According to DFT (PBEsol), neutral antisite Si on the C sublattice (Si_{C}) (site 1 of 6) in NbTa2Si3C6 (No. 156) (cell size N_atoms = 36) has a DOS near EF (about ±0.4 eV) of 0.234 states/eV per atom.
At the vdW-DF-cx level, Au substituting for Ir in ZrIr2Cu (P4/mmm) (12.5% Au) shows a DOS near EF (about ±0.4 eV) of 0.496 states/eV per atom.
According to HISS, Mg2Au4Sn intermetallic (No. 12) has a DOS near EF (about ±0.4 eV) of 0.245 states/eV per atom.
At the DFT (PBEsol) level, GeSi3C3Sn (No. 6) shows a DOS near EF (about ±0.4 eV) of 0.127 states/eV per atom.
According to hybrid DFT (HSE06), Br substituting for I in Mo3S3I (R-3) (1 in 4) (remark: doubtful: the cell isn't fully relaxed) has a DOS near EF (about ±0.4 eV) of 0.366 states/eV per atom.
According to hybrid DFT (HSE06), a substitutional Al impurity at the Ga site (Al_{Ga}) in Ba2RuIrGa6 intermetallic (No. 225) (1 out of 24) has a DOS near EF (about ±0.4 eV) of 0.311 states/eV per atom.
According to DFT (r2SCAN), Al3Cu2CoZrSc2 (No. 38) has a DOS near EF (about ±0.4 eV) of 0.787 states/eV per atom.
According to DFT (PBEsol), a substitutional Fe impurity at the Ir site (Fe_{Ir}) in Ir3Sn7 intermetallic (No. 229) (1 out of 12) has a DOS near EF (about ±0.4 eV) of 0.263 states/eV per atom.